Within HSE06, Ga on Al's site next to interstitial N in wurtzite AlN (space group P63mc) (charge +2, spin 1/2, about C1 symmetry, nucleus: Al with 4 N at 1.83 to 2.00 Å, 2.48 Å from the atom with the most spin) is found to have a quadrupole coupling eQVzz/h of ²⁷Al of 21.6 MHz, a field-gradient asymmetry η of 0.02, a net spin on the atom (in its Voronoi cell) of 0.020 electrons, a net s spin on the atom (in its PAW sphere) of 0.003 electrons, a net p spin on the atom (in its PAW sphere) of 0.008 electrons and a net d spin on the atom (in its PAW sphere) of 0.006 electrons.

V_{O}-La_{Al} in α-aluminium oxide (charge +1, spin 1/2, about C1 symmetry, nucleus: Al with 5 O at 1.74 to 1.98 Å, 3.86 Å from the atom with the most spin) was studied in PBEsol on HSE06 geometries, where its quadrupole coupling eQVzz/h of ²⁷Al equals 6.13 MHz and its net spin on the atom (in its Voronoi cell) equals 0.067 electrons.